Computed values

compound	symmetry	case	theory	remark	elastic Debye temperature [K]
Cu2Fe	No. 11	-	PET-OMat-S (machine-learned potential)	not the ground state	381.9
perovskite TiCdO3	No. 62	-	DFT (PBEsol)	-	569.1
SrBaSTe	No. 160	-	DFT (PBEsol)	-	227.9
Tl2PdF6	No. 164	-	BEEF-vdW	-	117.6
half-Heusler PdTiGe	-	-	PET-OMat-S (machine-learned potential)	-	357.2
LaZnSrBaTe4	No. 10	-	r2SCAN meta-GGA	-	171.5
NpSi3	No. 123	-	DFT (PBEsol)	-	450.4
NiFeY2Ge4	No. 38	-	DFT (PBEsol)	-	296.2
Ga5Ru2Ba	No. 71	-	r2SCAN meta-GGA	-	243.9
NbPt2Ni	I4/mmm	-	DFT (PBEsol)	-	377.8
ScMgAg2Au3	C2	-	DFT (PBEsol)	-	204.2
MgGeN2	No. 166	-	r2SCAN meta-GGA	-	844.1
Al2In3P2As3	No. 44	-	PET-MAD-S 1.6+D3(BJ) (machine-learned potential)	-	304.9
Ga4Nb3Ti	No. 25	-	r2SCAN meta-GGA	-	398.4
TaNb2C2	No. 15	-	DFT (PBEsol)	-	539.7
CaCoF5	Immm	-	SevenNet-0 (machine-learned potential)	-	381.0
Yb2O2Te	P-3m1	at 3 GPa	HSE06 hybrid DFT	-	352.8
Nb2Na2Se3Te	No. 156	-	DFT (PBEsol)	-	309.2
Be2CdS2Se	No. 160	-	DFT (PBEsol)	-	365.2
SrLaPSe	R3m	-	DFT (PBEsol)	-	291.6
La5P4S	No. 71	-	DFT (PBEsol)	-	329.1
Zn5Hg2S7	No. 119	-	DFT (PBEsol)	-	271.8
Mo3C2	No. 63	fixed Fe3C2 cell	r2SCAN meta-GGA	-	809.2
CdLi2SiSe2Te2	No. 42	-	r2SCAN meta-GGA	-	202.0